## GaLu8O32Y7 in No. 8
DFT-r2SCAN results
formation enthalpy: -3.1 eV atom⁻¹

## zirconium bromide ZrBr in No. 225, without spin polarization
DFT-r2SCAN results
formation enthalpy: 0.1 eV atom⁻¹

## BiOS in No. 139
r2SCAN+D4 results
net magnetic moment μ: 0.0 μ_B/atom

## Hf-Be-Tl compound Hf2Be2Tl in No. 127, (301) face
DFT-r2SCAN results
γ_surf: 2.1 J m⁻²